{"formula": "reaction O2* → 2 O* on Ru(0001) precovered with 1.3 chd per nm²", "case": "1.59 nm² cell, chd: 1,3-cyclohexadiene", "xc": "rev-vdW-DF2", "remark": "this method missed its lab check on clean surfaces' barriers; the search may have missed a lower arrangement of the layer; the saddle is mainly another motion than the bond's breaking", "Ea of the reverse step, with the products adsorbed apart as the reference [eV]": 3.76}
{"formula": "SiH₃I(ads) → SiH₃(ads) + I(ads) on TiSi₂(111) (C54 phase, Si termination, Si precoverage 15.4 nm⁻²)", "case": "supercell area of 1.36 nm²", "xc": "r2SCAN+rVV10//rev-vdW-DF2", "remark": "the same calculation in rev-vdW-DF2 missed its lab check on clean surfaces' barriers; the surface itself rearranges; the layer rearranges into a lower form than its reference; the layer is metastable", "Ea of the reverse step, with the products adsorbed apart as the reference [eV]": 2.05}
{"formula": "the reaction H2O* + F* → HF* + OH* on Mo(110) precovered with 10.7 F per nm²", "case": "1.12 nm² cell", "xc": "rev-vdW-DF2", "remark": "this method missed its lab check on clean surfaces' barriers; an adsorbed state may be short-lived; the layer has a lower arrangement that the search missed; the layer rearranges into a higher form than its reference, and a lower one may exist", "Ea of the reverse step, with the products adsorbed apart as the reference [eV]": 0.53}
{"formula": "elementary reaction WCl₅* → WCl₄* + Cl* on Si-terminated WSi₂(112) (tetragonal phase) at a preadsorbed Si coverage of 14.5 nm⁻²", "case": "supercell area of 1.24 nm²", "xc": "optB88-vdW//rev-vdW-DF2", "remark": "the same calculation in rev-vdW-DF2 missed its lab check on clean surfaces' barriers; the surface itself rearranges; an adsorbed state may be short-lived; the search may have missed a lower arrangement of the layer", "Ea of the reverse step, with the products adsorbed apart as the reference [eV]": 1.26}
{"formula": "*Ni(PF₃)₄ → *Ni(PF₃)₃ + *PF₃ on NiSi(111) (Ni/Si-terminated, Si precoverage 13.0 nm⁻²)", "case": "supercell area of 1.54 nm²", "xc": "RPBE//rev-vdW-DF2", "remark": "the surface itself rearranges; the search may have missed a lower arrangement of the layer", "Ea of the reverse step, with the products adsorbed apart as the reference [eV]": 0.85, "apparent activation energy relative to the gas-phase reactant [eV]": 1.37}
{"formula": "SiF₃CH₃* → SiF₂CH₃* + F* on Si-terminated tetragonal MoSi₂(112) with 14.5 F/nm² preadsorbed", "case": "supercell area of 1.24 nm²", "xc": "optB88-vdW//rev-vdW-DF2", "remark": "the same calculation in rev-vdW-DF2 missed its lab check on clean surfaces' barriers; the surface itself rearranges; the layer rearranges into a higher form than its reference, and a lower one may exist; an adsorbed state may be short-lived; the layer has a lower arrangement that the search missed; counts from the reactant's rearranged layer; the top may be too high, as its layer is in a higher form than the reactant's; may include a further rebuilding of the surface", "Ea of the reverse step, with the products adsorbed apart as the reference [eV]": 1.29}
{"formula": "decomposition of C₂H₄* to CH₂CH* + H* over Al/Sc-terminated Al₃Sc(111) in the presence of preadsorbed atomic nitrogen (13.8 atoms/nm²)", "case": "supercell area of 1.16 nm²", "xc": "RPBE//rev-vdW-DF2", "remark": "the surface itself rearranges; the layer rearranges into a higher form than its reference, and a lower one may exist; the layer rearranges into a lower form than its reference; the layer has a lower arrangement that the search missed; the barrier may be too high, as the path starts above the reactants' lowest state; counts from the reactant's rearranged layer; the top may be too high, as its layer is in a higher form than the reactant's; the layer is metastable", "Ea of the reverse step, with the products adsorbed apart as the reference [eV]": 2.52}
{"formula": "surface reaction CH₃OH_ads → CH₃O_ads + H_ads on Rh(111) with 9.9 × 10¹⁴ cm⁻² of preadsorbed CO", "case": "supercell area of 1.01 nm²", "xc": "RPBE//rev-vdW-DF2", "remark": "the barrier may be too high, as the path starts above the reactants' lowest state", "Ea of the reverse step, with the products adsorbed apart as the reference [eV]": 0.87, "apparent activation energy relative to the gas-phase reactant [eV]": 1.92, "ΔEa,app (covered − clean), with gas-phase reference states [eV]": 1.02}
{"formula": "O₂(ads) → 2 O(ads) on Ir(111) with 9.7 preadsorbed O atoms per nm²", "case": "supercell area of 1.03 nm²", "xc": "RPBE//rev-vdW-DF2", "remark": "the barrier may be too high, as the path starts above the reactants' lowest state; the layer rearranges into a higher form than its reference, and a lower one may exist; the search may have missed a lower arrangement of the layer", "Ea of the reverse step, with the products adsorbed apart as the reference [eV]": 1.27, "ΔEa,app (covered − clean), with gas-phase reference states [eV]": 1.52}
{"formula": "reaction SiH2Cl2* → SiH2Cl* + Cl* on Si-terminated CoSi2(111) precovered with 6.3 CH2CHCH2 per nm²", "case": "supercell area of 1.12 nm²", "xc": "RPBE//rev-vdW-DF2", "remark": "the surface itself rearranges; the layer rearranges into a higher form than its reference, and a lower one may exist; the search may have missed a lower arrangement of the layer; only an estimate, as no saddle converged", "Ea of the reverse step, with the products adsorbed apart as the reference [eV]": 7.36}
{"formula": "reaction Co(NO)* → Co* + NO* on Co/Si-terminated CoSi(100) precovered with 15.4 Si per nm²", "case": "supercell area of 1.17 nm²", "xc": "optB88-vdW//rev-vdW-DF2", "remark": "the same calculation in rev-vdW-DF2 missed its lab check on clean surfaces' barriers; the surface itself rearranges; the layer rearranges into a higher form than its reference, and a lower one may exist; the program warned about an electronic state", "Ea of the reverse step, with the products adsorbed apart as the reference [eV]": 1.83}
{"formula": "reaction Al(Me-amd)* → Al* + Me-amd* on Al-terminated θ-CuAl2(001) precovered with 8.2 N per nm²", "case": "1.46 nm² cell, Me-amd: N,N'-dimethylacetamidinate", "xc": "rev-vdW-DF2", "remark": "this method missed its lab check on clean surfaces' barriers; the surface itself rearranges; the layer rearranges into a higher form than its reference, and a lower one may exist; an adsorbed atom has sunk below the surface; the saddle has no imaginary mode on a rigid slab; the search may have missed a lower arrangement of the layer; may include a further rebuilding of the surface; the barrier may be too low, as DFT didn't follow the whole path; DFT didn't follow the whole path", "Ea of the reverse step, with the products adsorbed apart as the reference [eV]": 1.43}